{"compound": "zirconium(IV) carbide", "space_group": "Fm-3m", "system": "Ni diffusion via vacancies, substitutional on the C site, paired with a C vacancy, chemical potentials limited by the elemental phases or spontaneous vacancy formation, competing compounds neglected", "method": "optB86b-vdW on r²SCAN geometries", "remark": "the same calculation in r2SCAN missed its lab check; diffusion in real samples may be far faster", "Ea for diffusion, equilibrium cv, Zr-rich [eV]": 2.57, "Ea for diffusion, equilibrium cv, C-rich [eV]": 3.76}
{"compound": "zirconium disilicide", "space_group": "Cmcm", "system": "Mg diffusion via vacancies, Si-site substitution with a V_Si partner, c < a < b setting, rich conditions bounded by elemental references or zero vacancy formation energy, other phases neglected", "method": "r²SCAN", "remark": "this method missed its lab check; diffusion in real samples may be far faster", "Ea for diffusion, equilibrium cv, Zr-rich [eV]": 1.36, "Ea for diffusion, equilibrium cv, Si-rich [eV]": 2.15}
{"compound": "cobalt disilicide", "space_group": "Fm-3m", "system": "Pd diffusion via vacancies, solute Pd substituted for Si plus an Si vacancy as the starting pair, whose minimum-energy configuration has Pd on the Co site, rich conditions bounded by the pure elements or by vacancies forming spontaneously, ignoring competing phases", "method": "r²SCAN", "remark": "this method missed its lab check; a structure wasn't relaxed in its final electronic state; an upper bound; diffusion in real samples may be far faster", "Ea for diffusion, equilibrium cv, Co-rich [eV]": 2.64, "Ea for diffusion, equilibrium cv, Si-rich [eV]": 3.25}
{"compound": "Ag", "space_group": "Fm-3m", "system": "K migration by the vacancy mechanism, on Ag's site, paired with a vacancy of Ag", "method": "PBEsol on r²SCAN geometries", "remark": "the same calculation in r2SCAN missed its lab check on differences between solutes", "Ea for diffusion, equilibrium cv [eV]": 1.29, "Ea for diffusion at constant cv [eV]": 0.30}